* AgInTeSe (P2/m, No. 10): PET-MAD-S 1.6 (machine-learned potential) volume per atom 25.7 A^3/atom